Computed values

Zr₂TiCu₃ [P4/mmm]; HSE; volume per atom: 16.6 Å³/atom
Mg₂Cd₃S₅ [I4̄m2]; HSE; volume per atom: 24.3 Å³/atom
BeHg₃S₄ [P4̄3m], -1.2% biaxial strain in the (001) plane; GGA-PBEsol; conduction-band effective mass: 0.09 m_0
NiCoGe [P63/mmc]; GGA-PBEsol; mean density of states in a window of roughly ±0.2 eV centred on EF: 0.807 states/eV per atom
Pd₃In [Pm3̄m], +0.8% uniaxial strain along [111]; r²SCAN; mean density of states in a window of roughly ±0.2 eV centred on EF: 0.757 states/eV per atom; ⟨vF⟩: 3.689 10⁵ m/s; ΔE vs. the undeformed cell: 0.535 meV/atom; uniaxial stress σ (positive in tension): 1.385 GPa
GaSbSe₂Te [P3m1]; vdW-DF3-opt2; ΔHf: -0.28 eV/atom
ZrTi3Ge2 [Fmm2], +1.6% uniaxial strain along [100]; GGA-PBEsol; computed VBM–CBM gap: 0.00 eV
Ta4ReTe10 [Cm], -2% biaxial strain in the (001) plane; DFT-LDA; mean density of states in a window of roughly ±0.4 eV centred on EF: 0.528 states/eV per atom
TaGe [P6₃/mmc]; MACE-MPA-0 (machine-learned potential); volume per atom: 16.8 Å³/atom
SrBiFeNbO₆ [R3], -2.25% biaxial strain in the (0001) plane, other dimensions held; SevenNet-l3i5 (machine-learned potential); ΔE vs. the undeformed cell: 11.49 meV/atom; avg. in-plane stress (+ = tension): -6.210 GPa
La₃Ir₇Pd₂ [R3̄m]; SG4; mean density of states in a window of roughly ±0.4 eV centred on EF: 0.831 states/eV per atom
RbSnTe2 [I4/mcm]; GGA-PBEsol; mean density of states in a window of roughly ±0.2 eV centred on EF: 0.312 states/eV per atom
LaBiAl₂O₆ [P3̄m1]; MACE-MPA-0 (machine-learned potential); volume per atom: 13.4 Å³/atom
CsCl-type PdIn; HSE; mean density of states in a window of roughly ±0.2 eV centred on EF: 0.264 states/eV per atom; ⟨vF⟩: 13.00 10⁵ m/s
Ba₄Ca₂SnGeTe₈ [C2/m]; B1WC; computed minimum direct band gap: 2.332 eV
Nb₄W₂CoNi [R3̄m], +2% biaxial strain in the (0001) plane; GGA-PBEsol; mean density of states in a window of roughly ±0.2 eV centred on EF: 0.892 states/eV per atom; spin polarization near EF: 17.04 %; maximum local spin moment: 1.070 μB; ΔE vs. the undeformed cell: 12.49 meV/atom; avg. in-plane stress (+ = tension): 6.802 GPa
Ti₂InTe₄ [P2/m]; GGA-PBEsol; lowest zone-centre optic mode frequency (negative when imaginary): 41.88 cm^-1
TiAg3 [I4/mmm]; GGA-PBEsol; incompressibility: 129 GPa
Ga₆TeSSe [Cm]; GGA-PBEsol; ΔHf: -0.22 eV/atom
Mg6Cd2Zn4Te3S9 [Pm]; r²SCAN; photon energy at which the absorption coefficient reaches 10 μm⁻¹: 3.592 eV; reflectance at 589 nm: 17.81 %; 589 nm refractive index: 2.459; k (589 nm): 0.045; 193 nm refractive index: 2.346; k (193 nm): 1.803
C₁₀H₆Tl₂F₄N₄ [C2/m], at 2 GPa; N12; computed minimum direct band gap: 1.557 eV
Pb₃Cd₂S₅ [I4/mmm], +1.5% biaxial strain in the (100) plane, other dimensions held; HSE; computed minimum direct band gap: 1.294 eV; hole effective mass mh* harmonically averaged over directions: 0.272 m_0; ΔE vs. the undeformed cell: 4.674 meV/atom; avg. in-plane stress (+ = tension): 1.973 GPa
BaSrSn4 [P2/m]; GGA-PBEsol; ΔHf: -0.60 eV/atom
VPt₃ [P6₃/mmc]; SevenNet-0 (machine-learned potential); θD from elastic constants: 245.2 K